According to PBEsol, MoHfO₄(312̄) surface (space group C2/m, No. 12) has a surface formation energy of 1.1 J/m².

According to r2SCAN with independent particles and HSE06's gap, Ca2Hf3O8 (space group C2/m) (gap: HSE06, wavelength: 589, thickness: 500) has a difference in optical absorption threshold between polarizations of 0.04 eV, an absorption coefficient at 589 nm of 0.00 per μm, a maximum theoretical power conversion efficiency (PCE) of a solar absorber layer 500 nm thick of 0.0 %, an independent-particle electronic dielectric constant of 3.53 and an Abbe number V_d of 46.6.